DFT results

Calculations on Cd(NH3)2Cl2 (C2/m) with r2SCAN+rVV10 yield an E$_{hull}$ of 0.0 meV/atom, a cohesive energy (E$_{coh}$) of 3.24 eV per atom and a density of 2.77 g/cm³. With r2SCAN+U+rVV10, we obtain for Ta$_2$FeF$_{12}$ (P$\bar{1}$, triclinic) a magnetisation μ$_{0M}$ of 0.23 T. With r²SCAN, we obtain for Rb2PaF7 (C2/c) a bulk-to-shear modulus ratio of 2.83, a speed of sound (longitudinal) of 3.27 km s⁻¹, a shear sound velocity of 1.60 km s⁻¹, an average acoustic velocity of 1.80 km s⁻¹, a characteristic Debye temperature Θ of 210 K and a κ$_{ph}$,min of 0.55 W/(m·K). Calculations on Pt3CrTe8 (C2/m) with r2SCAN+rVV10 yield a N(E$_F$) including spin-orbit coupling of 0.20 per eV per atom. Calculations on Ba(OH)I·4H$_2$O (P$\bar{1}$, triclinic) with r2SCAN+rVV10 yield an electron effective mass parallel to the layers of 0.39 m0, a m$_e$* (DOS) of 0.44 m0, an effective density of states in the conduction band at 300 K of 7.4e+18 cm^-3, an energy separation to the next conduction band of 1.45 eV, a hole effective mass m$_h$* of 2.7 m0 and a hole eff. mass (in-plane) of 1.8 m0. With r²SCAN, we obtain for Zn$_9$Mg$_4$Ba (I4/mcm, tetragonal) a 5p-projected electron count per Ba site in the occupied bands of 6.0, an E$_F$-referenced center of mass of the occupied Ba 5p partial DOS of -13.71 eV, a 3d-projected electron count per Zn site in the occupied bands of 10 and an E$_F$-referenced center of mass of the occupied Zn 3d partial DOS of -7.64 eV. Calculations on AgCu$_7$ (P4/mmm, tetragonal) with r²SCAN yield a DOS(E$_F$) of 0.31 per eV per atom. Calculations on LiPoO$_2$Br (P2$_1$/m, monoclinic) with r2SCAN + SOC yield a spin splitting of the valence band of 0.00 meV, a linear spin-splitting coefficient for holes of 0.00 eV Å, an energy separation of the spin-split conduction bands of 0.00 meV and a coefficient α of the linear-in-k spin splitting in the conduction band of 0.00 eV Å. With r2SCAN+rVV10, we obtain for Y$_4$Sb$_3$S (Cmmm, orthorhombic) a 3p-projected electron count per S site in the occupied bands of 4.8 and an E$_F$-referenced center of mass of the occupied S 3p partial DOS of -4.91 eV. Calculations on C$_9$H$_{23}$N$_3$Si (P$\bar{1}$, triclinic) with r2SCAN+rVV10 yield an average QTAIM atomic volume of N of 10.8 Å3, an average QTAIM atomic volume of H of 7.0 Å3, an average QTAIM atomic volume of Si of 4.6 Å3 and an average QTAIM atomic volume of C of 9.8 Å3. With r²SCAN, we obtain for Cu$_4$Pt$_3$ (R3, rhombohedral) a plasma frequency of 4.28 eV, an rms Fermi velocity ⟨v_F²⟩^(1/2) of 4.25 ×10⁵ m/s, a product of resistivity and mean free path of 12.1 ×10⁻¹⁶ Ω m², a min. plasma freq. of 4.27 eV, a maximum Drude plasma frequency of 4.30 eV and a ρλ product along the best axis of 11.5 ×10⁻¹⁶ Ω m². With r²SCAN, we obtain for Ca6NiN5 (P63/mcm) a Ni–N nearest-neighbor distance of 1.79 angstrom and a Ca–N nearest-neighbor distance of 2.40 angstrom.